DFT-PBEsol gives the Σ5 (310)[001] symmetric tilt GB in CsCl-type RuAl with Sn on Ru sites (1.18 solutes per nm² of boundary) (remark: not checked against measurements) a segregation energy at the most favourable site relative to the corresponding bulk RuAl site, negative if bound of -1.07 eV.